F6InTiV in C2/c | r2SCAN+U | electrons per atom (filled shells, V 3d): 3.4 | band centre from the valence band top (filled shells, V 3d): -0.72 eV | electrons per atom (filled shells, F 2p): 5.6 | band centre from the valence band top (filled shells, F 2p): -6.30 eV
La11O24Y5 in C2 | r2SCAN meta-GGA | electron mass (at 21° from [101]): 0.70 m_e | electron mass (across that direction): 0.68 m_e
MgCm2VO6 in C2/m | r2SCAN+U | volume: 11.6 Å³/atom
La4Zn5Ge6 in Cmc21 | r2SCAN meta-GGA | mean Bader basin volume (La): 22.7 Å³ | mean Bader basin volume (Zn): 17.1 Å³ | mean Bader basin volume (Ge): 26.4 Å³